Calculated properties

Crystal	Case	Method	Remark	Result
Ni on Si's site near the interface of pseudomorphic Si0.75Ge0.25 on Si(001)	2.1 Å from interface 1 on the Si0.75Ge0.25 side, site with 4 Si neighbors	HSE06	one site in one model; this method missed its lab check	isotropic 61Ni hyperfine parameter at the most spin-polarized atom in charge state -2 18.2 MHz
polar orthorhombic (Pca21) ZrO2 with V on 6.25% of the cation sites and N on 3.12% of the anion sites	stress-free, one quasi-random Zr30V2O62N2 cell, single domain, axis 1 the long one and 3 along the polarization as counted from fluorite	r2SCAN+rVV10	not checked against measurements	elastic stiffness constant C44 81 GPa; elastic stiffness constant C55 74 GPa; elastic stiffness constant C66 111 GPa
amorphous ternary oxide containing gallium and zinc in a mole ratio of 5 to 1	Ga atom (neighbours O at 1.84, 1.86 and 1.89 Å; H at 1.58 Å; nearest metal Ga at 2.77 Å; 1.58 Å from the defect) at an O vacancy with one H 2.4 Å away (charge -1; as H on metal; the missing O was bonded to 2 Ga and 1 Zn; the metals nearest to the vacant site are Ga at 1.5 Å, Zn at 1.7 Å, Ga at 2.1 Å, Ga at 2.6 Å and Ga at 2.9 Å)	LAK ΔSCF on r2SCAN geometries	not checked against measurements; a learned potential made the glass; metals trap two of the electrons; without the cell's charged background, about 0.2 eV higher per unit of positive charge	ΔEB(Ga 2p) with respect to the pristine-film Ga average -0.60 eV
the gas-phase ligand exchange Ti(CH3CH(CH3)O)4 + Si2H6 → TiH(CH3CH(CH3)O)3 + CH3CH(CH3)OSiH2SiH3	-	ωB97X-D3(BJ)	-	d(Ti-O) for the reacting bond of reactant 1 1.80 Å; Mayer bond order of the reacting Ti-O bond in the first reactant 0.97; q_Hirshfeld(Ti) in the first reactant 0.60 e; reacting Si-H bond distance in reactant 2 1.49 Å; Mayer bond order in reactant 2 of the Si–H bond involved in the reaction 0.95; Hirshfeld atomic charge of Si at the reaction center in reactant 2 0.2 e
amorphous SiO2 with 4.1 OH/nm²	band of the rock of CH2 bonded to C and N (mixed with the rock of CH3 bonded to C; the lower in wavenumber of 2 such; 2 modes per cell) at the reacting site before the step O-H* + (O)2Hf(NEtMe)2* → (O)3Hf(NEtMe)* + HNEtMe (earlier: Hf(NEtMe)4 binds at O-H and loses NEtMe as HNEtMe, then the grafted group loses NEtMe as HNEtMe to another O-H), 1.5 nm² surface cell	r2SCAN+rVV10	such values missed their lab check in r2SCAN+rVV10; one small patch, and a learned potential made the glass	harmonic wavenumber of the lowest mode in the band 807 cm⁻¹; harmonic vibrational frequency of the band's highest mode 816 cm⁻¹
hydroxylated monoclinic ZrO2 (001) slab, 7.5 bridging OH per nm², 5.6 OH per nm² replaced by Cl	1.07 nm² supercell	HSE06//r2SCAN+rVV10	-	vacuum level shift relative to the unmodified surface, referenced to the electrostatic potential deep in the slab 0.93 eV
interstitial Co impurity in hydrogenated silicon carbonitride dielectric (amorphous SiCN:H, [H] = 21 at.%)	ensemble mean over amorphous models, lowest-energy site in each	DD-PBE0 on r2SCAN geometries	not checked against measurements; the glass is a bond-switching model; the guest binds to a flaw of the glass in some cells	charge-state transition level (2+/3+) referenced to the VBM 0.13 eV; charge-state transition level (+/2+) referenced to the VBM 1.01 eV; charge-state transition level (0/+) referenced to the VBM 2.25 eV; charge-state transition level (-/0) referenced to the VBM 2.64 eV
the transition state of the gas-phase protolysis Co(CH2CHCH2)(CO)3 + (CH3)3CNH2 → Co((CH3)3CNH)(CO)3 + CH3CHCH2	triplet path	ωB97X-D3(BJ)	-	r_H–C (forming bond) 1.41 Å; H–C Mayer bond order (forming bond) 0.61